DFT results

| formula | theory | result |
|---|---|---|
| GaP containing 10^17.3 Be atoms/cm³, grown at 750 °C and anion richness 0.45 (0 = anion-poor, 1 = anion-rich) | Our DFT code (r2SCAN) | log₁₀(p/cm⁻³) 17.26; thermodynamic supersaturation -1.04 eV |
| GaSb incorporating 40% AlSb and 10^20.05 germanium atoms per cm³, grown at 700 °C with anion share 0 under a hydrogen pressure of 10^−3 bar and subsequently heat-treated at 350 °C | HSE (33% exact exchange) defect energies in mass action | log₁₀(p/cm⁻³) 20.04; log10 of the solubility limit in cm⁻³ 20.11; thermodynamic supersaturation -0.0257 eV |
| crystal of ZnTe with lithium doping of 10^16 per cm³, thermally annealed at 500 °C following 560 °C growth at anion share 1 under hydrogen at 10^−1 bar | VASP (PBEsol with hybrid band edges) | log₁₀(p/cm⁻³) 16.29; log₁₀(compensating charge density/cm⁻³) 13.37; thermodynamic supersaturation -0.745 eV |
| SnSe containing 10^18.56 Na atoms/cm³, grown at 300 °C and anion richness 1 (0 = anion-poor, 1 = anion-rich) | HSE (33% exact exchange) defect energies in mass action | log₁₀(p/cm⁻³) 18.57; log₁₀(compensating charge density/cm⁻³) 12.6; thermodynamic supersaturation -0.0458 eV |